formula; case; theory; remark; result
elementary step Mo((CH₃)₃CN)2Cl₂* → Mo((CH₃)₃CN)2Cl* + Cl* on an Si-precovered (11.4 nm⁻²) Mo(110) slab; lateral cell area: 1.75 nm²; harmonic transition-state theory on rev-vdW-DF2; "this method missed its lab check on clean surfaces' barriers; the surface itself rearranges; an adsorbed state may be short-lived; may be too fast, as any rise to the separated fragments isn't counted"; "log10 k_fwd (s⁻¹) at 200 °C 9.9; log10 k_fwd (s⁻¹) at 300 °C 10.4; log10 k_fwd (s⁻¹) at 400 °C 10.8"
SiH₃N(CH₃)₂* → N(CH₃)₂* + SiH₃* step on Si-terminated tetragonal-phase MoSi₂(112) at an Mo pre-coverage of 19.4 nm⁻²; lateral cell area: 1.24 nm²; harmonic transition-state theory on rev-vdW-DF2; "this method missed its lab check on clean surfaces' barriers; the surface itself rearranges; the layer rearranges into a lower form than its reference; an adsorbed state may be short-lived; it may split as it lands; the barrier may be too high, as the path starts above the reactants' lowest state; the layer rearranges into a higher form than its reference, and a lower one may exist; may be too fast, as any rise to the separated fragments isn't counted"; "log10 k_fwd (s⁻¹) at 200 °C -0.2; log10 k_fwd (s⁻¹) at 300 °C 2.1; log10 k_fwd (s⁻¹) at 400 °C 3.7"
the reaction NH3* → NH2* + H* on Ir(111) precovered with 1.9 CH2CHCH2 per nm²; 1.03 nm² cell; harmonic transition-state theory on RPBE//rev-vdW-DF2; -; "log10 k_fwd (s⁻¹) at 200 °C 1.5; log10 k_fwd (s⁻¹) at 300 °C 3.5; log10 k_fwd (s⁻¹) at 400 °C 4.8; log10 of the reverse rate coefficient in s⁻¹ per surface site at 300 °C, for unit coverages of the reacting species 6.6"
the reaction Ti(CH3)Cl3* → TiCl3* + CH3* on Si/Ti-terminated Ti5Si3(0001); -; harmonic transition-state theory on r2SCAN+rVV10//rev-vdW-DF2; "the same calculation in rev-vdW-DF2 missed its lab check on barriers; run without spin, with rev-vdW-DF2's change with spin added; the program warned about an electronic state; a stray imaginary mode, so a lower structure may lie near; it probably has a faster way to split"; "log10 k_fwd (s⁻¹) at 200 °C 10.9; log10 k_fwd (s⁻¹) at 300 °C 11.3; log10 k_fwd (s⁻¹) at 400 °C 11.6; log10 of the reverse rate coefficient in s⁻¹ per surface site at 300 °C, for unit coverages of the reacting species -6.4"
reaction Al(C2H5)3* → Al(C2H5)2* + C2H5* on Al-terminated RuAl(100) precovered with 1.9 chd per nm²; 1.61 nm² cell, chd: 1,3-cyclohexadiene; harmonic transition-state theory on RPBE//rev-vdW-DF2; "the barrier may be too high, as the path starts above the reactants' lowest state; may be too fast, as any rise to the separated fragments isn't counted; the reactant is unbound in this method, so this means little"; "log10 k_fwd (s⁻¹) at 200 °C 7.6; log10 k_fwd (s⁻¹) at 300 °C 8.7; log10 k_fwd (s⁻¹) at 400 °C 9.5"
reaction Rh(C2H4)2(acac)* → Rh(CH3C(O)CHC(CH2)O)(C2H4)2* + H* on Rh(111) precovered with 15.9 Si per nm²; 1.57 nm² cell, acac: acetylacetonate; harmonic transition-state theory on rev-vdW-DF2; this method missed its lab check on clean surfaces' barriers; "log10 k_fwd (s⁻¹) at 200 °C -5.1; log10 k_fwd (s⁻¹) at 300 °C -2.1; log10 k_fwd (s⁻¹) at 400 °C 0.1; log10 of the reverse rate coefficient in s⁻¹ per surface site at 300 °C, for unit coverages of the reacting species -9.0; log₁₀ of the surface reaction probability per collision from the gas phase at 300 °C -12.1"
HfNI₂(ads) → HfNI(ads) + I(ads) on HfN(100) with mixed Hf/N termination; -; harmonic transition-state theory on r2SCAN+rVV10//rev-vdW-DF2; the same calculation in rev-vdW-DF2 missed its lab check on barriers; "log10 k_fwd (s⁻¹) at 200 °C 6.3; log10 k_fwd (s⁻¹) at 300 °C 7.4; log10 k_fwd (s⁻¹) at 400 °C 8.2; log10 of the reverse rate coefficient in s⁻¹ per surface site at 300 °C, for unit coverages of the reacting species 9.0"
the reaction CH2CCH2* → CH2CCH* + H* on Pt(111); -; harmonic transition-state theory on optB88-vdW//rev-vdW-DF2; the same calculation in rev-vdW-DF2 missed its lab check on barriers; "log10 k_fwd (s⁻¹) at 200 °C 5.0; log10 k_fwd (s⁻¹) at 300 °C 6.4; log10 k_fwd (s⁻¹) at 400 °C 7.4; log10 of the reverse rate coefficient in s⁻¹ per surface site at 300 °C, for unit coverages of the reacting species 6.3; log₁₀ of the surface reaction probability per collision from the gas phase at 300 °C 0.0"
reaction ZrCl* + H* → Zr* + HCl* on Al-terminated D023-ZrAl3(110); -; harmonic transition-state theory on rev-vdW-DF2; "this method missed its lab check on barriers; a lower minimum lies just before the saddle; no saddle was found on the path"; "200 °C forward rate constant per site at unit coverages, log10(k/s⁻¹) -13.9; 300 °C forward rate constant per site at unit coverages, log10(k/s⁻¹) -8.9; 400 °C forward rate constant per site at unit coverages, log10(k/s⁻¹) -5.4"
SiI₂-elimination step cyclo[CH(SiI₂)CHCHCHCH]* → (Cp)* + SiI₂* on a Ni/Si-terminated NiSi(010) slab (cell axes ordered b < a < c); -; harmonic transition-state theory on rev-vdW-DF2; "this method missed its lab check on barriers; a bond is so stretched that an adsorbate may be little more than its pieces; the barrier may be far too high, as the path may not begin at the reactant's lowest pose"; "log10 k_fwd (s⁻¹) at 200 °C 2.4; log10 k_fwd (s⁻¹) at 300 °C 4.3; log10 k_fwd (s⁻¹) at 400 °C 5.6"
reaction Ni(tmeda)Cl2* → Ni(CH3N(CH2)CH2CH2N(CH3)CH3)Cl2* + H* on Al/Ni-terminated NiAl(110) precovered with 21.9 Ni per nm²; 1.64 nm² cell, tmeda: tetramethylethylenediamine; harmonic transition-state theory on RPBE//rev-vdW-DF2; "may include the slab's own magnetism; the program warned about an electronic state; an adsorbed state may be short-lived; may be too fast, as any rise to the separated fragments isn't counted; may be bound too weakly, as this method favours another spin"; "log10 k_fwd (s⁻¹) at 200 °C 4.1; log10 k_fwd (s⁻¹) at 300 °C 5.5; log10 k_fwd (s⁻¹) at 400 °C 6.6"
reaction Si2H6* + F* → SiH3SiH2* + HF* on Si-terminated MnP-type RhSi(011) (axes b < a < c) precovered with 10.1 F per nm²; lateral cell area: 1.58 nm²; harmonic transition-state theory on optB88-vdW//rev-vdW-DF2; "the same calculation in rev-vdW-DF2 missed its lab check on clean surfaces' barriers; the surface itself rearranges; an adsorbed state may be short-lived; the layer has a lower arrangement that the search missed; the barrier may be too high, as the path starts above the reactants' lowest state; the layer rearranges into a lower form than its reference; may include a further rebuilding of the surface; a lower path, on which other bonds change too, may exist"; "200 °C forward rate constant per site at unit coverages, log10(k/s⁻¹) -18.2; 300 °C forward rate constant per site at unit coverages, log10(k/s⁻¹) -12.7; 400 °C forward rate constant per site at unit coverages, log10(k/s⁻¹) -8.8"
reaction Ru(CH2CHCH2)2(cod)* + O* → Ru(CH2CHCH2)(CH2CCH2)(cod)* + OH* on Ru(0001) precovered with 7.5 O per nm²; 1.59 nm² cell, cod: 1,5-cyclooctadiene; harmonic transition-state theory on rev-vdW-DF2; "this method missed its lab check on clean surfaces' barriers; may be too fast, as any rise to the separated fragments isn't counted"; "200 °C forward rate constant per site at unit coverages, log10(k/s⁻¹) -2.4; 300 °C forward rate constant per site at unit coverages, log10(k/s⁻¹) 0.2; 400 °C forward rate constant per site at unit coverages, log10(k/s⁻¹) 2.1"
NH₂* → NH* + H* on Al/Cu-terminated η2-CuAl(001) (axes b < c < a); -; harmonic transition-state theory on optB88-vdW//rev-vdW-DF2; the same calculation in rev-vdW-DF2 missed its lab check on barriers; "log10 k_fwd (s⁻¹) at 200 °C -0.8; log10 k_fwd (s⁻¹) at 300 °C 1.7; log10 k_fwd (s⁻¹) at 400 °C 3.4; log10 of the reverse rate coefficient in s⁻¹ per surface site at 300 °C, for unit coverages of the reacting species 4.9"
reaction W(C6H6)* + O* → W(cyclo[CCHCHCHCHCH])* + OH* on W(110); -; harmonic transition-state theory on rev-vdW-DF2; "this method missed its lab check on barriers; an adsorbate's ring lies on the surface, and has nearly left its metal; the barrier may be far too high, as the path may not begin at the reactant's lowest pose"; "200 °C forward rate constant per site at unit coverages, log10(k/s⁻¹) -7.4; 300 °C forward rate constant per site at unit coverages, log10(k/s⁻¹) -3.7; 400 °C forward rate constant per site at unit coverages, log10(k/s⁻¹) -1.1; log10 of the reverse rate coefficient in s⁻¹ per surface site at 300 °C, for unit coverages of the reacting species 2.7"
the reaction Ti(CH3)2Cp2* → Ti(CH2)(CH3)Cp2* + H* on Si-terminated C54-TiSi2(111) precovered with 17.6 Ti per nm²; 1.82 nm² cell; harmonic transition-state theory on optB88-vdW//rev-vdW-DF2; "the same calculation in rev-vdW-DF2 missed its lab check on clean surfaces' barriers; the program warned about an electronic state; it may split as it lands; may be too fast, as any rise to the separated fragments isn't counted"; "log10 k_fwd (s⁻¹) at 200 °C 10.7; log10 k_fwd (s⁻¹) at 300 °C 11.0; log10 k_fwd (s⁻¹) at 400 °C 11.3"